When the recoil ejection of AlF2 from the surface of F-bearing amorphous Al$_2$O$_3$, rearranged (22.45 eV outward normal kick, whole AlF$_2$ moiety with shared ligands, anchored by 4 Al-O and 2 F-Al bonds, Al 2.99 Å below the highest atom, 1.11 nm² cell, 0 K, 1 trajectory) is calculated with r²SCAN molecular dynamics (remark: a learned potential made the glass), the sphere-integrated magnetic moment on the AlF$_2$ fragment after 6.69 fs is 0.00 μ_B, the sphere-integrated magnetic moment on the AlF$_2$ fragment after 13.68 fs is 0.00 μ_B, the sphere-integrated magnetic moment on the AlF$_2$ fragment after 20.86 fs is 0.00 μ_B, the sphere-integrated magnetic moment on the AlF$_2$ fragment after 29.38 fs is 0.00 μ_B, the sphere-integrated magnetic moment on the AlF$_2$ fragment after 37.49 fs is 0.00 μ_B and the sphere-integrated magnetic moment on the AlF$_2$ fragment after 47.6 fs is 0.00 μ_B.